Simulation summary

Compound & Case & Functional & Remark & 0 K dissociation energy [eV] \\
\hline
gas-phase dissociation Ir(acac)(CO)⁺ → Ir(CO)⁺ + acac & acac: acetylacetonato & ωB97M-V//ωB97X-D3(BJ) & not checked against measurements & 4.59 \\
the gas-phase dissociation SnF(NH2)2⁺ → Sn(NH2)2⁺ + F & - & ωB97M-V//ωB97X-D3(BJ) & not checked against measurements & 4.06 \\
the gas-phase dissociation CoCl(CO)⁺ → Co(CO)⁺ + Cl & - & ωB97M-V//ωB97X-D3(BJ) & not checked against measurements & 2.58 \\
gas-phase dissociation AlCl2(Me-amd)⁻ → AlCl2 + Me-amd⁻ & Me-amd: N,N'-dimethylacetamidinato & ωB97M-V//ωB97X-D3(BJ) & not checked against measurements; the ion is at best metastable; a dipole-bound anion wouldn't show in this basis & 3.58 \\